Computed values

rhombohedral NaLiNb2O6 [R3] by SevenNet-l3i5 (machine-learned potential) => energy of mixing from LiNbO3 and NaNbO3 in the R-3 structure 7.515 meV/atom